Calculated properties

## a-SiO2 surface at a coverage of 4.1 OH/nm², band of the N-C stretch of CH3 bonded to N (mixed with the N-C stretch of CH2 bonded to C and N; the higher in wavenumber of 2 such; one mode per cell) at the reacting site before the step (O)2Hf(NEtMe)2* + H2O → (O)2Hf(NEtMe)(OH)* + HNEtMe (earlier: Hf(NEtMe)4 binds at O-H and loses NEtMe as HNEtMe, then the grafted group loses NEtMe as HNEtMe to another O-H), simulation cell of 1.5 nm²
rev-vdW-DF2 results
remark: not checked against measurements; one small patch, and a learned potential made the glass
infrared band strength per cell for out-of-plane polarisation: 9.0 km/mol

## amorphous In-Ga-O with In:Ga = 1:5, H atom (neighbours Ga at 1.59 Å (which has 3 O); nearest O at 2.59 and 2.69 Å) at an O vacancy holding one H (charge +1; as H on metal; the missing O was bonded to 4 Ga; nearest metals Ga at 1.9 Å, Ga at 2.2 Å, Ga at 2.3 Å, Ga at 2.5 Å and Ga at 3.3 Å)
HSE06 on r2SCAN geometries results
remark: such values missed their lab check, which had only other elements; a learned potential made the glass
nuclear quadrupole coupling constant C_Q of ²H: 0.073 MHz
asymmetry parameter η of the electric field gradient tensor: 0.10

## In-Ga-Zn oxide (amorphous, 1:2:1 metal atomic ratio), Ga atom (with a share of the trapped electrons; neighbours O at 1.91, 1.92 and 1.95 Å; nearest metal In at 2.67 Å; 1.71 Å from the defect) at an O vacancy with one H 3.5 Å away (charge -1; as H on metal; the missing O was bonded to 1 In and 2 Ga; the metals nearest to the vacant site are In at 1.5 Å, Ga at 1.7 Å, In at 2.6 Å, Ga at 2.9 Å and Ga at 3.2 Å)
HSE06 ΔSCF on r2SCAN geometries results
remark: not checked against measurements; a learned potential made the glass; metals trap two of the electrons, and in HSE06 such forms are almost never as stable as charge +1; without the cell's charged background, about 0.2 eV higher per unit of positive charge
Ga 2p core-level shift (CLS) from the mean Ga binding energy in the pristine film: -0.79 eV

## gas-phase dissociative electron attachment e⁻ + Ru(vtms)(CO)3 → Ru(vtms)(CO)2⁻ + CO, vtms: vinyltrimethylsilane
r2SCAN-D4//ωB97X-D3(BJ) results
remark: not checked against measurements
reaction threshold energy from thermochemistry at 0 K: -0.01 eV

## bare (111) face of Cu2O, surface Cu atom (bonded to H and O, and to 2 Si of the adsorbate; 0.1 Å below the adsorbate-free surface's top heavy atom) beside reacted Si2H6 (split into SiH3 (on Cu and O) and SiH3 (on Cu)), adsorbed at a surface density of 0.81 × 10¹⁴ per cm²
HSE06 ΔSCF on r2SCAN+rVV10 geometries results
remark: its lab check passed, but had no case like this; another termination may be more stable; the surface is metastable, as it has a lower form; includes a rearrangement of the slab; its calibration, in a metal, may not carry over; other products may be lower; less sure for a transition metal in a compound
E_B(Cu 2p3/2) (adsorbate-free surface E_vac = 0, calibrated to one experimental line): 938.44 eV

## Al(CH3)2Cl* → Al(CH3)Cl* + CH3* over Al-terminated θ-phase CuAl2(001), hfac precoverage 2.2 nm⁻², 1.83 nm² cell, hfac: hexafluoroacetylacetonate
rev-vdW-DF2 results
remark: this method missed its lab check on clean surfaces' barriers; the layer has a lower arrangement that the search missed; counts from the reactant's rearranged layer; the top may be too high, as its layer is in a higher form than the reactant's; the search may have missed a lower arrangement of the layer
apparent activation energy relative to the gas-phase reactant: -0.33 eV

## hydroxylated α-Al2O3(0001), with 15.3 bridging OH per nm², C atom (in a molecule with no bond to the surface; bonded to 3 H and C; one of 6 alike) of intact adsorbed Mo(NtBu)2(NMe2)2, coverage 0.73 per nm²
PBEsol ΔSCF on r2SCAN+rVV10 geometries results
remark: not checked against measurements
core-level C 1s binding-energy shift (relative to C bonded to 3 H and C in gaseous Mo(NtBu)2(NMe2)2): -0.78 eV

## MoPt2-type WPt2, single-crystalline, (010) top surface, in-plane current with I ⟂ [100], specularity parameter p = 0 at all surfaces
r2SCAN + a Boltzmann size-effect model results
remark: not checked against measurements; its bulk resistivity comes from a calculation that missed its lab check
square-wire resistivity at 295 K and 5 nm linewidth: 86.3 micro-ohm cm
square-wire resistivity at 295 K and 10 nm linewidth: 62.1 micro-ohm cm
square-wire resistivity at 295 K and 20 nm linewidth: 49.6 micro-ohm cm

## polar orthorhombic HfO2 (Pca2_1, #29), C substitutional on O next to a C substitutional on O, S = 1/2 center of charge -1 and roughly C1 symmetry, on one O site coordinated by 4 Hf at 2.18 Å on average and another by 4 Hf at 2.18 Å on average
PBEsol on HSE06 geometries results
remark: the electron may be partly the host's own
spin population summed over all C atoms: 0.57 electrons
spin population summed over all Hf atoms: 0.27 electrons
spin population summed over all O atoms: 0.16 electrons

## otherwise pristine 2×1-reconstructed silicon (001) surface, band of the Si-Cl stretch of Cl bonded to Si (one mode per cell) at the reacting site before the step Cl* + H* → HCl(g) (at neighbouring atoms of two dimers in one row (Si-Cl and Sn-H)), simulation cell of 2.4 nm²
r2SCAN+rVV10 results
band position (harmonic approximation): 533 cm⁻¹
harmonic wavenumber after deuteration (H → D): 533 cm⁻¹

## wurtzite GaN, Fe substitutional on Ga next to an In substitutional on Ga, charge 0, spin 5/2, about Cs symmetry, nucleus: Ga with 4 N at 1.94 to 1.96 Å, 3.19 Å from the atom with the most spin, mean of 2 alike
hybrid DFT (HSE06) results
remark: the isotropic part lacks core polarization
gallium-69 hyperfine parameter along the principal axis of weakest coupling: 4.75 MHz
intermediate-magnitude principal value of the ⁶⁹Ga hyperfine tensor: 5.56 MHz
largest-magnitude principal value of the ⁶⁹Ga hyperfine tensor: 8.05 MHz

## the reaction Ru(C6H6)(tmm)* → Ru(tmm)* + C6H6* on Ru(0001) precovered with 7.5 CO per nm², 1.59 nm² cell, tmm: trimethylenemethane
optB88-vdW//rev-vdW-DF2 results
remark: the same calculation in rev-vdW-DF2 missed its lab check on clean surfaces' barriers; any barrier to entering the layer is left out; DFT didn't follow the whole path
apparent activation energy relative to the gas-phase reactant: -0.66 eV

## formation of Mo(NH2)2I4 from MoI4 and N2H4 by gas-phase oxidative addition
PW6B95-D3(BJ)//ωB97X-D3(BJ) results
remark: the same calculation in ωB97M-V missed its lab check on activation energies; a lower saddle may exist
H(TS) − H(separated reactants) at 298 K for triplet step 1 of 2: -59.8 kJ mol⁻¹

## gaseous Hf(OiPr), name: isopropoxohafnium
binary-encounter-Bethe (BEB) theory on G0W0 levels//ωB97X-D3(BJ) results
remark: not checked against measurements
Maxwellian electron-impact ionization rate coefficient at T_e = 2 eV: 3.1e-15 m³/s
Maxwellian electron-impact ionization rate coefficient at T_e = 3 eV: 1.3e-14 m³/s
Maxwellian electron-impact ionization rate coefficient at T_e = 5 eV: 4.7e-14 m³/s
Maxwellian electron-impact ionization rate coefficient at T_e = 10 eV: 1.6e-13 m³/s

## the aqueous cleavage of the Si-O bond of SiF-O at a bridgehead of the cage Si(OSiH2O)3SiH (a cluster model of SiO2) by HF2⁻, 3 further explicit waters, etchant at 1 mol/L, associative path
ωB97M-V/C-PCM//B3LYP-D4 results
remark: this method missed its lab check
overall free-energy barrier ΔG‡ (25 °C, largest climb from the reactants or any earlier minimum): 49.3 kJ mol⁻¹
log10 of the Eyring rate constant per bond (s⁻¹) at 25 °C and 1 M etchant: 4.2

## interstitial H near the interface of Al2O3 on Al0.25Ga0.75N(0001), 4.8 Å into the amorphous Al2O3 from interface 1, the Ga face, (0001), of Al0.25Ga0.75N against Al2O3, bonded to 1 O at charge +1, bonded to 1 Al at charge -1
hybrid DFT (HSE06) results
remark: one site in one model; one charge is only metastable; the H stays a proton, with its electrons on the stack's own atoms; this method missed its lab check
vertical transition level relative to the valence band maximum of Al0.25Ga0.75N, q = 0 → +1: 2.76 eV
relaxation energy after the vertical transition from charge 0 to +1: 1.90 eV
ΔQ between the relaxed geometries of charge states +1 and 0: 3.4 amu^½ Å